Computed values

- KBaFeO3(001) surface [Cmce], O-terminated, with Ba beneath, from the bulk band edges: HSE06 E_vac − E_CBM 0.61 eV